Within r²SCAN+rVV10, the band of the antisymmetric Hf-Cl stretch of Cl bonded to Hf (one mode per cell) at the reacting site before the step O-HfCl3* + iPrOH → O-HfCl2(OiPr)* + HCl (earlier: HfCl4 binds at O-H and loses Cl as HCl) on OH-terminated α-cristobalite SiO2(101) with 4.9 single Si-OH groups per nm² (A_cell = 1.6 nm²) (remark: such values missed their lab check in r2SCAN+rVV10; less sure, as it couples to atoms that were held) is found to have a vibrational frequency in the harmonic approximation of 356 cm⁻¹ and a harmonic wavenumber with deuterium substituted for hydrogen of 353 cm⁻¹.